Calculated properties

Q: What does HSE give for t-phase ZrO₂ (P42/nmc) with 6.25% Ag (cation-site basis) and 4.69% compensating O vacancies (O-site basis) (fully relaxed, single Zr₃₀Ag₂O₆₁ SQS) (remark: the same calculation in r2SCAN+rVV10 missed its lab check; the tetragonal cell is distorted, and is tetragonal only on average; functionals disagree widely)?
A: The mean static permittivity (at fixed strain) is 29.5, the lowest principal static permittivity (at fixed strain) is 25.8, the middle principal static permittivity (at fixed strain) is 29.9 and the highest principal static permittivity (at fixed strain) is 32.9.

Task: estimate the r2SCAN+rVV10 result for Mg/W co-substituted Hf₀.₅Zr₀.₅O₂ (monoclinic, P21/c) with cation fractions of 3.12% and 3.12%, respectively (fully relaxed, single Hf₁₅Zr₁₅MgWO₆₄ SQS).
Answer: mean static permittivity (at fixed strain) 19.0, lowest principal static permittivity (at fixed strain) 15.5, middle principal static permittivity (at fixed strain) 20.0 and highest principal static permittivity (at fixed strain) 21.6

Task: estimate the DFT-LDA result for rutile TiO2 with 1 La for Ti and 1 interstitial H in 8 formula units (lowest arrangement found, stress-free, space group P1, the ideal rutile cell's axes a ≤ b, single domain at 0 K and fixed strain) (remark: the same calculation in r2SCAN+rVV10 missed its lab check; the rutile cell is partly reconstructed; undoped rutile TiO2 comes out much too soft).
Answer: mean static permittivity 35.9, static permittivity along a 30.0, static permittivity along b 30.6 and static permittivity along c 47.1

Task: estimate the DFT-LDA result for P21/c ZrO₂ with 6.25% Al on the cation sublattice, 1.56% compensating vacancies on the O sublattice and sequential dopant filling of adjacent (010) cation planes (indexed in the polar cell) (unstrained Zr₃₀Al₂O₆₃ supercell).
Answer: mean static permittivity (at fixed strain) 19.2, lowest principal static permittivity (at fixed strain) 16.8, middle principal static permittivity (at fixed strain) 19.7 and highest principal static permittivity (at fixed strain) 21.2

Task: estimate the DFT-LDA result for polar orthorhombic (Pca21) HfO2 with Sc on 6.25% of the cation sites and W on 3.12% of the cation sites (stress-free, one quasi-random Hf29Sc2WO64 cell).
Answer: mean static permittivity (at fixed strain) 21.8, static permittivity along the long axis a (at fixed strain) 19.5, static permittivity along b (at fixed strain) 24.1 and static permittivity along the polar axis c (at fixed strain) 21.8

Q: What does GGA-PBEsol give for perovskite-type SrTiO₃ with 1 Zn on the Ti sublattice and 1 vacancy on the O sublattice per 8 formula units (lowest-energy configuration found, zero stress, space group P1, pseudocubic axes a ≤ b ≤ c, single-domain response at 0 K and constant strain) (remark: the same calculation in r2SCAN+rVV10 missed its lab check; a very soft mode makes the permittivity uncertain along one axis; functionals disagree over twofold along one direction; the cell is polar, so this may be a frozen ferroelectric's response; omits the quantum motion that keeps real SrTiO3 non-polar)?
A: The mean static permittivity is 560, the static permittivity along a is 254, the static permittivity along b is 200 and the static permittivity along c is 1230.

Q: What does r²SCAN give for baddeleyite-type (P21/c) ZrO₂ with 6.25% of O sites left empty and no charge compensation of the vacancies (unstrained Zr₃₂O₆₀ supercell) (remark: not checked against measurements)?
A: The mean static permittivity (at fixed strain) is 20.7, the mean optical permittivity is 6.21, the lowest principal static permittivity (at fixed strain) is 16.9, the middle principal static permittivity (at fixed strain) is 21.8 and the highest principal static permittivity (at fixed strain) is 23.4.

Task: estimate the r²SCAN result for aluminum-doped tetragonal HfO₂ (P42/nmc) with a dopant cation fraction of 12.5%, compensating oxygen vacancies at a site fraction of 3.12% and the dopants filling neighboring cation planes one by one along the polar phase's c direction (unstrained Hf₂₈Al₄O₆₂ supercell) (remark: the same calculation in r2SCAN+rVV10 missed its lab check; the tetragonal cell is distorted, and is tetragonal only on average).
Answer: mean static permittivity (at fixed strain) 24.1, lowest principal static permittivity (at fixed strain) 16.6, middle principal static permittivity (at fixed strain) 24.4 and highest principal static permittivity (at fixed strain) 31.2

Task: estimate the r2SCAN+rVV10 result for m-HfO₂ (space group P21/c) with substitutional Al at 6.25% of cation sites and F at 3.12% of anion sites (fully relaxed, single Hf₃₀Al₂O₆₂F₂ SQS).
Answer: mean static permittivity (at fixed strain) 17.3, lowest principal static permittivity (at fixed strain) 14.2, middle principal static permittivity (at fixed strain) 18.2 and highest principal static permittivity (at fixed strain) 19.4

Task: estimate the DFT-LDA result for polar orthorhombic Hf₀.₅Zr₀.₅O₂ (space group 29) with cation-site Sr at 3.12% and compensating O vacancies on 1.56% of the O sublattice ((111) film, equibiaxial strain +3%, one SQS realization, cell contents Zr₁₆Hf₁₅SrO₆₃) (remark: not checked against measurements).
Answer: mean static permittivity (at fixed strain) 28.4, static permittivity normal to the film (at fixed strain) 28.0, mean optical permittivity 5.26, static permittivity along the long axis a (at fixed strain) 23.1, static permittivity along b (at fixed strain) 30.0 and static permittivity along the polar axis c (at fixed strain) 32.1

Q: What does r²SCAN give for Ga-doped monoclinic Hf₀.₅Zr₀.₅O₂ (P21/c) with Ga on 6.25% of cation sites and charge-compensating vacancies on 1.56% of O sites (coherent with the (001) plane of the polar phase at 0% biaxial strain, in its own most stable orientation, one SQS supercell (Hf₁₅Zr₁₅Ga₂O₆₃)) (remark: not checked against measurements)?
A: The mean static permittivity (at fixed strain) is 18.8, the static permittivity normal to the film (at fixed strain, with its long axis along the film's normal and its twofold axis in the film's plane) is 16.1, the mean optical permittivity is 4.67, the lowest principal static permittivity (at fixed strain) is 15.8, the middle principal static permittivity (at fixed strain) is 19.9 and the highest principal static permittivity (at fixed strain) is 20.7.

Task: estimate the GGA-PBEsol result for nitrogen-doped t-ZrO₂ (P42/nmc), anion-site dopant fraction 3.12%, compensating oxygen-vacancy fraction 1.56% of O sites (lattice-matched to the (111) plane of the polar phase at 0% biaxial strain, in its own lowest-energy orientation, Zr₃₂O₆₁N₂ supercell) (remark: the same calculation in r2SCAN+rVV10 missed its lab check).
Answer: mean static permittivity (at fixed strain) 46.3, static permittivity normal to the film (at fixed strain, with its fourfold axis at about 55° to the film's normal) 45.4, lowest principal static permittivity (at fixed strain) 21.3, middle principal static permittivity (at fixed strain) 58.2 and highest principal static permittivity (at fixed strain) 59.3

Q: What does DFT-LDA give for SrSnO₃ perovskite (film with -2% biaxial strain in the (111) plane, P21/c symmetry, pseudocubic frame with a ≤ b ≤ c, single-domain state at constant strain and 0 K) (remark: not checked against measurements)?
A: The mean static permittivity is 14.7, the static permittivity normal to the film is 15.7, the static permittivity along a is 15.1, the static permittivity along b is 14.5 and the static permittivity along c is 14.5.

Q: What does GGA-PBEsol give for tetragonal HfO₂ (P42/nmc) (on a (101) polar-phase template at 0% epitaxial strain, each phase in its own minimum-energy orientation) (remark: the same calculation in r2SCAN+rVV10 missed its lab check; functionals disagree widely)?
A: The mean static permittivity (at fixed strain) is 78.5, the static permittivity normal to the film (at fixed strain, with its fourfold axis at about 45° to the film's normal) is 65.4, the lowest principal static permittivity (at fixed strain) is 17.9, the middle principal static permittivity (at fixed strain) is 103.4 and the highest principal static permittivity (at fixed strain) is 114.1.

Task: estimate the DFT-LDA result for polar orthorhombic (Pca21) HfO2 with Ce on 6.25% of the cation sites, with the dopants filling adjacent cation planes in turn, normal to the polar phase's c axis (stress-free, Hf30Ce2O64 cell).
Answer: mean static permittivity (at fixed strain) 22.5, static permittivity along the long axis a (at fixed strain) 20.1, static permittivity along b (at fixed strain) 24.5 and static permittivity along the polar axis c (at fixed strain) 22.9

Task: estimate the r²SCAN result for Pca2₁ Hf₀.₅Zr₀.₅O₂ with Y on 6.25% and Ta on 6.25% of the cation sites ((001) film, equibiaxial strain 0%, one SQS realization, cell contents Hf₁₄Zr₁₄Y₂Ta₂O₆₄) (remark: not checked against measurements).
Answer: mean static permittivity (at fixed strain) 24.3, static permittivity normal to the film (at fixed strain) 25.2, mean optical permittivity 4.88, static permittivity along the long axis a (at fixed strain) 21.0, static permittivity along b (at fixed strain) 26.7 and static permittivity along the polar axis c (at fixed strain) 25.2

Q: What does DFT-LDA give for tetragonal (P42/nmc) Hf0.5Zr0.5O2 with Sn on 6.25% of the cation sites (clamped to the polar phase's (001) plane at 0% biaxial strain, in its own lowest orientation, one quasi-random Hf15Zr15Sn2O64 cell) (remark: the same calculation in r2SCAN+rVV10 missed its lab check)?
A: The mean static permittivity (at fixed strain) is 57.4, the static permittivity normal to the film (at fixed strain, with its fourfold axis in the film's plane) is 80.8, the lowest principal static permittivity (at fixed strain) is 18.8, the middle principal static permittivity (at fixed strain) is 62.1 and the highest principal static permittivity (at fixed strain) is 91.3.

Task: estimate the HSE result for tetragonal (P42/nmc) ZrO2 with Te on 3.12% of the cation sites (stress-free, one quasi-random Zr31TeO64 cell) (remark: the same calculation in r2SCAN+rVV10 missed its lab check).
Answer: mean static permittivity (at fixed strain) 55.1, lowest principal static permittivity (at fixed strain) 19.0, middle principal static permittivity (at fixed strain) 73.1 and highest principal static permittivity (at fixed strain) 73.4

Q: What does r2SCAN+rVV10 give for nitrogen-doped t-HfO₂ (P42/nmc), anion-site dopant fraction 3.12%, compensating oxygen-vacancy fraction 1.56% of O sites (unstrained Hf₃₂O₆₁N₂ supercell) (remark: this method missed its lab check; the tetragonal cell is distorted, and is tetragonal only on average; linear only in small fields; the atoms moved further after the cell was relaxed, which leaves some stress)?
A: The mean static permittivity (at fixed strain) is 49.0, the lowest principal static permittivity (at fixed strain) is 18.7, the middle principal static permittivity (at fixed strain) is 44.6 and the highest principal static permittivity (at fixed strain) is 83.5.

Task: estimate the r2SCAN+rVV10 result for monoclinic (P21/c) ZrO2 with Yb on 6.25% of the cation sites and compensating vacancies on 1.56% of the O sites (stress-free, one quasi-random Zr30Yb2O63 cell).
Answer: mean static permittivity (at fixed strain) 19.4, lowest principal static permittivity (at fixed strain) 16.0, middle principal static permittivity (at fixed strain) 20.3 and highest principal static permittivity (at fixed strain) 21.7

Q: What does GGA-PBEsol give for CaHfO₃ perovskite (single-domain P21/m film, (001) orientation, biaxial strain of -2%, a ≤ b in pseudocubic notation, fixed cell at 0 K) (remark: not checked against measurements)?
A: The mean static permittivity is 27.9, the static permittivity normal to the film is 30.2, the static permittivity along a is 20.2, the static permittivity along b is 33.3 and the static permittivity along c is 30.2.

Task: estimate the GGA-PBEsol result for Gd–Ti co-doped polar o-phase HfO₂ (Pca2_1) with Gd on 12.5% and Ti on 6.25% of cation sites, compensated by vacancies on 3.12% of O sites (fully relaxed, single Hf₂₆Gd₄Ti₂O₆₂ SQS) (remark: the polar phase is strongly distorted).
Answer: mean static permittivity (at fixed strain) 24.6, static permittivity along the long axis a (at fixed strain) 21.3, static permittivity along b (at fixed strain) 26.0 and static permittivity along the polar axis c (at fixed strain) 26.5

Q: What does GGA-PBEsol give for Ga/V co-substituted ZrO₂ (monoclinic, P21/c) with cation fractions of 6.25% and 6.25%, respectively (fully relaxed, single Zr₂₈Ga₂V₂O₆₄ SQS)?
A: The mean static permittivity (at fixed strain) is 23.2, the lowest principal static permittivity (at fixed strain) is 17.6, the middle principal static permittivity (at fixed strain) is 25.4 and the highest principal static permittivity (at fixed strain) is 26.5.

Task: estimate the DFT-LDA result for P21/c-ZrO₂ (on a (111) polar-phase template at -1% epitaxial strain, each phase in its own minimum-energy orientation) (remark: not checked against measurements; the monoclinic phase is strongly distorted).
Answer: mean static permittivity (at fixed strain) 23.5, static permittivity normal to the film (at fixed strain, with its long axis at about 55° to the film's normal, its twofold axis at about 55° to the film's normal and the normal within its acute angle) 22.2, mean optical permittivity 5.30, lowest principal static permittivity (at fixed strain) 17.4, middle principal static permittivity (at fixed strain) 22.8 and highest principal static permittivity (at fixed strain) 30.4